When fcc Rh Σ9 (114)[1-10] symmetrical tilt grain boundary with Sn impurity (solute in place of a boundary-plane Rh atom, 1 per 1.23 nm²) is calculated with r2SCAN meta-GGA (remark: this method missed its lab check), the impurity segregation energy with respect to the substitutional position in bulk Rh (negative = attractive) is -0.18 eV.
When the ligand transfer F* + SiBr(CH3)3 → Br* + SiF(CH3)3, which hands Br to a top Si atom (originally bonded to 3 O and 1 F) on (101) surface of α-cristobalite SiO2 with 4.9 F/nm² (surface area of 1.63 nm² per cell) is calculated with r2SCAN+rVV10, the Bader charge on the reacting F atom in the transition state is -0.92 e and the Bader charge on the reacting Br atom in the transition state is -0.66 e.
We ran r2SCAN on HSE06 geometries on a complex of an O vacancy and Sc on the Hf site (VO–ScHf) in monoclinic HfO2 (P21/c) (charge +2, spin 1/2, on the O site with 3 Hf at a mean 2.08 Å, about C1 symmetry, nucleus: Hf with 6 O at 2.02 to 2.22 Å, 3.61 Å from the atom with the most spin) and found that its site spin magnetisation (Voronoi-cell integration) is -0.001 electrons.
When an O atom (in OH; bonded to H, and to Si of the surface; donating an H bond to N; one of 2 alike) of reacted H2O2 (split into 2 × OH (on Si)) on clean β-Si3N4(0001) surface (adsorbed at a surface density of 0.67 × 10¹⁴ per cm²) is calculated with HSE06 ΔSCF on r2SCAN+rVV10 geometries (remark: not checked against measurements; the surface is metastable, as it has a lower form; other products may be lower), the ΔE_B(O 1s) relative to gas-phase H2O2 (O bonded to H and O) is -4.06 eV.
We ran r2SCAN meta-GGA on a free-standing (11-20) slab, 1.4 nm thick, of Al3Ni2 (P-3m1) (7-layer slab at 300 K, current in the [0001] direction, from site projections within atomic spheres) and found that its fraction of the ballistic conductance carried by layer 1 from the top (Al/Ni) is 18.5 %, its fraction of the ballistic conductance carried by layer 2 from the top (Al/Ni) is 14.6 %, its fraction of the ballistic conductance carried by layer 3 from the top (Al/Ni) is 11.4 % and its fraction of the ballistic conductance carried by layer 4 from the top (Al/Ni) is 11.2 %.
When Pd_2 on unpassivated Ge(100) p(2×2) (buckled-dimer reconstruction) (lowest-energy motif found, surface reactions not excluded) is calculated with rev-vdW-DF2 (remark: the same calculation in r2SCAN+rVV10 missed its lab check; an atom lies within the surface; the lowest form lies wholly beneath the top layer; it reacts with the surface, and a lower structure may well be missing), the energy per atom to break the cluster up completely into isolated adatoms on the surface is -0.11 eV, the energy per atom relative to the bulk metal is -0.01 eV and the average binding energy per atom of the supported cluster, free-atom reference (positive = bound) is 4.03 eV.
When a complex of an interstitial vanadium atom and substitutional Au in Si (charge +1, spin 1/2, about C2v symmetry, nucleus: Au with 4 Si at 2.40 to 2.46 Å and 1 V at 2.75 Å, part of the defect, 2.75 Å from the atom with the most spin) is calculated with r2SCAN on HSE06 geometries (remark: transition-metal guests' couplings missed their lab check; the ground state is unsure; may be spin-contaminated; rough, as it's sensitive to the k-mesh; the orbital term is left out, and may be large), the ¹⁹⁷Au isotropic hyperfine coupling constant is 50.5 MHz and the b(¹⁹⁷Au) (A_∥ = A_iso + 2b) is -11.5 MHz.
When a complex of a Ga vacancy and Zn on the Ga site (VGa–ZnGa) in GaN (spin magnetic moments of 3 and 2 μB in charge states -1 and -2, respectively) is calculated with HSE06 hybrid DFT (remark: the spin is unsure; the pair isn't bound at some charges; such values missed their lab check), the emission linewidth at 0 K for electron capture by the -1 charge state is 0.37 eV and the spectral width of the emission at T = 0 K (h⁺ capture, initial q = -2) is 0.33 eV.